First-principles data

Formula	Space group	Method	Remark	Formation energy [eV per atom]
CsNa2ScCl6	R3	DFT-PBEsol	-	-2.03
W2CoRu5	I4/mmm	hybrid DFT (HSE06)	-	0.08
GaAl3N3As	P3m1	BEEF-vdW	-	-0.63
NaSrSb	F-43m	DFT (LDA)	-	-0.81
HfRhCuZn	I-4m2	SCAN	-	-0.51
Ba2FeSbO6	Fm-3m	DFT-PBEsol	not the ground state	-2.13
As2OS2	P1	SevenNet-0+D3(BJ) (machine-learned potential)	-	-0.50
YRhAu2	I4/mmm	r2SCAN+SOC	doubtful: it includes the strain energy of another functional's geometry	-0.71
Fr4BiAsSb4	Fmm2	hybrid DFT (HSE06)	-	-0.37
W2IrPt	P4/mmm	DFT (LDA)	-	-0.28
MnIrCo4	F-43m	SevenNet-l3i5 (machine-learned potential)	-	0.04
Lu3TaO7	C2221	hybrid DFT (HSE06)	-	-3.50
CaBiN	Pmmn	DFT (r2SCAN)	-	-0.57
K2CsNbO4	I-4	MACE-MPA-0 (machine-learned potential)	-	-2.25
HfPtS2Se2	C2/m	r2SCAN+rVV10	-	-0.97
Cu2Sn3	P-3m1	optB88-vdW	doubtful: it includes the strain energy of another functional's geometry	0.21